With r2SCAN+rVV10, we obtain for antipolar orthorhombic (Pbca) ZrO₂ doped with 12.5 cat.% Gd, charge-compensated by oxygen vacancies on 3.12% of the O sites (in-plane lattice fixed to the polar phase's (001) plane at +2% biaxial strain, most stable orientation of this phase, one Zr₂₈Gd₄O₆₂ special quasirandom structure) a mean qB(Gd) of 2.21 e, a mean qB(Zr) of 2.68 e and a mean qB(O) of -1.35 e. With r2SCAN+rVV10, we obtain for antipolar orthorhombic (Pbca) Hf₀.₇₅Zr₀.₂₅O₂ doped with 6.25 cat.% Gd, charge-compensated by oxygen vacancies on 1.56% of the O sites (fully relaxed, single Hf₂₃Zr₇Gd₂O₆₃ SQS) a mean qB(Gd) of 2.21 e, a mean qB(Hf) of 2.73 e, a mean qB(Zr) of 2.68 e and a mean qB(O) of -1.36 e. Calculations on antipolar orthorhombic (Pbca) HfO₂ doped with 6.25 cat.% Gd, charge-compensated by oxygen vacancies on 1.56% of the O sites (in-plane lattice fixed to the polar phase's (111) plane at -3% biaxial strain, most stable orientation of this phase, one Hf₃₀Gd₂O₆₃ special quasirandom structure) with r2SCAN+rVV10 yield a mean qB(Gd) of 2.20 e, a mean qB(Hf) of 2.72 e and a mean qB(O) of -1.36 e. With r2SCAN+rVV10, we obtain for antipolar orthorhombic (Pbca) HfO₂ doped with 12.5 cat.% Gd, charge-compensated by oxygen vacancies on 3.12% of the O sites (in-plane lattice fixed to the polar phase's (111) plane at +2% biaxial strain, most stable orientation of this phase, one Hf₂₈Gd₄O₆₂ special quasirandom structure) a mean qB(Gd) of 2.21 e, a mean qB(Hf) of 2.73 e and a mean qB(O) of -1.37 e.